With r²SCAN, we obtain for BiNaRb2F6 [Fm-3m] a formation energy from the elements of -2.83 eV/atom.

With r²SCAN, we obtain for TeO2 [Fdd2] a formation energy from the elements of -1.04 eV/atom. Experimentally, TeO2 (P41212) has a formation enthalpy of -77.3 kcal/mol (298 K).